r²SCAN+rVV10 gives ZrCp2Me2 adsorbed on α-cristobalite SiO2(101) with 4.9 single silanols per nm² (coverage 0.61 per nm², intact) a deformation energy of the substrate of 0.13 eV, a deformation energy of the adsorbate of 0.01 eV, an adsorbate-surface interaction energy E_int at the adsorbed geometry of -1.01 eV and an E_ads,nl (nonlocal dispersion part of the adsorption energy) of -0.47 eV.